Computed values

GFN1-xTB (tight binding) predicts that SnSi5Ge5C (Pm) has a density of states within about 0.4 eV of the Fermi energy of 0.148 states/eV per atom.
PW91 predicts that Ni6AuCu2Sn3 (P-3m1) (ε_biax = +2% in the (0001) plane, all other strains zero) has a density of states within about 0.4 eV of the Fermi energy of 0.573 states/eV per atom.